GeP4Pd2Si5 [P1, #1] by PET-MAD-S 1.6 (machine-learned potential) => bulk modulus 104 GPa
Cu2Ga9Sc3 [Immm, #71] by PET-OMAD-S (machine-learned potential) => bulk modulus 87 GPa
Co16FeMo [C2/m, #12] by PET-OMat-S (machine-learned potential) => bulk modulus 178 GPa
AuPd2Sn4 [R-3m, #166] by PET-OMat-S (machine-learned potential) => bulk modulus 78 GPa